Crystal  Case  Theory  Remark  Result
reduced-density amorphous InGaZnO4 (ρ = 5.24 g cm⁻³)  In atom (with a share of the trapped electrons; neighbours O at 2.13, 2.14 and 2.29 Å; nearest metal In at 2.92 Å; 2.65 Å from the defect) at interstitial H (charge -1; as a hydroxyl; nearest metals Zn at 2.4 Å, Ga at 2.6 Å, In at 2.6 Å, In at 2.7 Å and Ga at 2.9 Å)  DFT-r2SCAN  such values missed their lab check, which had only other elements; a learned potential made the glass; metals trap two of the electrons, and in HSE06 such forms are almost never as stable as charge +1  quadrupole coupling C_Q of ¹¹⁵In 479 MHz; field-gradient asymmetry η 0.43
amorphous In-Ga-Zn oxide (In:Ga:Zn = 2:1:1)  In atom (bonded to 6 O; 2.59 Å from the defect) at interstitial H (charge -1; as a hydroxyl; nearest metals Zn at 2.4 Å, Zn at 2.5 Å, In at 2.6 Å, In at 2.8 Å and In at 3.0 Å)  LAK on r2SCAN geometries  such values missed their lab check, which had only other elements; a learned potential made the glass; metals trap two of the electrons, and in HSE06 such forms are almost never as stable as charge +1; the sign means little, as η is near 1  quadrupole coupling C_Q of ¹¹⁵In 175 MHz